- BTeF [R3m]: HSE06+D3(BJ) calculated smallest direct gap 3.496 eV